Simulation summary

As measured, InP (F-43m) has a band gap of 1.35 eV (sphalerite, at Γ). According to TM, cubic InP in F-43m has a theoretical VBM–CBM gap of 0.86 eV. According to WC, AlGaInP3 in P3m1 has a theoretical VBM–CBM gap of 1.03 eV. At the DFT-LDA level, SnSrF6 in R-3 shows a theoretical VBM–CBM gap of 5.04 eV. At the rVV10 level, In2CdSiO6 in R3 shows a theoretical VBM–CBM gap of 1.36 eV. According to vdW-DF3-opt1, Ga2Pt2Rh in P-3m1 has a theoretical VBM–CBM gap of 0.00 eV. At the PBEsol+SOC level, ordered Si0.5Sn0.5 in P63mc (under 4 GPa pressure) shows a theoretical VBM–CBM gap of 0.15 eV. According to vdW-DF-cx, BAl2N3 in Cc (under biaxial strain of +1% in the (100) plane) has a theoretical VBM–CBM gap of 2.91 eV. At the HSE06 hybrid DFT level, GaCu2Ag in P4/mmm (remark: doubtful: it relaxed to a cell whose proportions differ from the given one's by over 8%) shows a theoretical VBM–CBM gap of 0.00 eV.